argon solute at the Σ9 (114)[1-10] coincidence-site-lattice symmetric tilt boundary in bcc molybdenum, substituting for Mo 1.5 Å from the boundary plane, one solute atom per 0.84 nm² | r²SCAN (remark: this method missed its lab check) | energy change on moving the solute from a substitutional site in bulk Mo to the segregation site: -1.50 eV